crystal	symmetry	case	expt.	theory	remark	result
ordered Sn0.75Ge0.25Se	R3m, No. 160	-	-	PBEsol	without LO-TO splitting	highest Γ-point phonon frequency 147 cm-1
Cu2SnSiF12	P-1	-	-	PBEsol	-	formation energy from the elements -2.29 eV atom⁻¹
Mn2FeGe3	Cmmm	-	-	HSE06	doubtful	formation energy from the elements 0.06 eV atom⁻¹
Zn3Hg5Se4Te4	Cm, No. 8	P1 atomic arrangement with 50% mixed pairs	-	r²SCAN	-	formation energy from the elements -0.35 eV atom⁻¹
WPt4	I4/m, No. 87	-	-	r²SCAN	-	a-axis length 6.254 angstrom; c-axis lattice parameter 3.906 angstrom; density 20.96 g/cm³; mean NN distance 2.743 angstrom; min. Pt–1NN distance 2.739 angstrom; distance from platinum to the furthest atom in its first coordination sphere 2.880 angstrom
ordered Sc0.625Ga0.375N	Cmmm, No. 65	-	-	HSE06	-	formation energy from the elements -1.31 eV atom⁻¹
ZrMoSi	P-62m	-	-	r2SCAN+rVV10	-	formation energy from the elements -0.68 eV atom⁻¹
C10H4F2O2Se	Pnma	-	-	r2SCAN+rVV10	doubtful: it includes the strain energy of another functional's geometry	formation energy from the elements -0.27 eV atom⁻¹
SrOsF6	R-3m, No. 166	-	-	PBEsol	without LO-TO splitting	highest Γ-point phonon frequency 634 cm-1
C8H4N2S2	P21/c, No. 14	at 1.5 gigapascals	-	M08-SO	-	calculated minimum direct band gap 6.184 eV
Sr2CdGeN	P21/m, No. 11	-3% isotropic strain within the (001) plane	-	HSE06	-	DOS near EF (about ±0.2 eV) 0.325 states/eV per atom; average in-plane stress (σxx + σyy)/2 (tensile > 0) -3.297 GPa
ZrNb3AlN5	Imm2	-	-	PET-OMat-S (machine-learned potential)	without LO-TO splitting	highest Γ-point phonon frequency 614 cm-1
ZrPtS4	P2/m, No. 10	-	-	optB88-vdW	-	electron band mass 0.44 mₑ
AgNCO	Cm, No. 8	-	-	rVV10	-	formation energy from the elements -0.29 eV atom⁻¹
Mg4La2AuAg	Pm, No. 6	-	-	MS-PBEl	doubtful: it includes the strain energy of another functional's geometry	E − E(Amm2 order, 67% unlike pairs) -1.261 meV/atom
Mg2MnIBr5	Cm	spins alternating (010) planes	-	MS0	-	magnetic moment per atom 0.00 μB/atom
CsGeO6Cl	P312, No. 149	[11-20] axis strained uniaxially by -1.6%	-	optB88-vdW	doubtful	harmonic average of the effective mass of holes over crystal directions 5.259 mₑ
La2Al2Ge	Cmcm	-	-	MS1	-	calculated band gap 0.00 eV
CsAgBr2I	I4/mmm, No. 139	-	-	r²SCAN	-	formation energy from the elements -1.13 eV atom⁻¹
UPdSn	P63/mmc	-	band gap = 0 eV (CaIn2 type, a metal, no gap)	TASK	-	calculated band gap 0.00 eV
half-Heusler ErNiSb	-	-	-	PET-OMat-S (machine-learned potential)	-	VRH shear modulus G 62.58 GPa; E_VRH 153.3 GPa; elastic modulus C11 196.1 GPa; elastic modulus C12 41.45 GPa; elastic modulus C44 54.31 GPa; ν (Hill average) 0.225
Ge2Se3	C2/c, No. 15	-	-	optB88-vdW	doubtful: it includes the strain energy of another functional's geometry	formation energy from the elements -0.10 eV atom⁻¹
Y5NiTe4	I4/m, No. 87	-	-	HSE06	without LO-TO splitting	highest Γ-point phonon frequency 194 cm-1
Pb3MgSe4	R-3m, No. 166	-	-	HSE06	-	density 7.379 g/cm³; mean NN distance 2.969 angstrom; a-axis length 4.228 angstrom; c-axis lattice parameter 41.94 angstrom; mean distance between the magnesium site and the 6 closest atoms 2.831 angstrom